Computed values

1. MgO, Fe substitutional on Mg, charge 0, spin 2, about C2h symmetry, nucleus: Mg with 6 O at 2.06 to 2.11 Å, 4.21 Å from the atom with the most spin, mean of 4 alike: r²SCAN on HSE06 geometries (remark: the isotropic part lacks core polarization) ²⁵Mg Fermi contact term a_iso -0.54 MHz, b(²⁵Mg) = (A∥ − a)/2 -0.10 MHz
2. monoclinic ZrO2 (P21/c), C on O's site next to Mg on Zr's site, charge 0, spin 1, on the O site with 3 Zr at a mean 2.09 Å, about C1 symmetry, nucleus: Mg with 6 O at 2.00 to 2.34 Å and 1 C at 2.40 Å, part of the defect, 2.4 Å from the atom with the most spin: PBEsol on HSE06 geometries (remark: the isotropic part lacks core polarization) ²⁵Mg Fermi contact term a_iso 0.56 MHz, b(²⁵Mg) = (A∥ − a)/2 -0.25 MHz
3. quartz (O₂Si) (P3₂21), Mg-Sn pair (Mg_{Si}–Sn_{Si}), charge -1, spin 1/2, about C1 symmetry, nucleus: Mg with 4 O at 1.82 to 2.01 Å, part of the defect, 2.01 Å from the atom with the most spin: PBEsol on HSE06 geometries (remark: HSE06, which gave the structure, may spread the hole too far; the isotropic part lacks core polarization) ²⁵Mg Fermi contact term a_iso 3.33 MHz, b(²⁵Mg) = (A∥ − a)/2 -0.19 MHz
4. o-HfO₂ (Pca2₁), Mg-Ta pair (Mg_{Hf}–Ta_{Hf}), charge -2, spin 1/2, about C1 symmetry, nucleus: Mg with 6 O at 2.12 to 2.30 Å, part of the defect, 3.65 Å from the atom with the most spin: HSE06 (remark: the electron may be partly the host's own; the isotropic part lacks core polarization) ²⁵Mg Fermi contact term a_iso -0.23 MHz, b(²⁵Mg) = (A∥ − a)/2 -0.09 MHz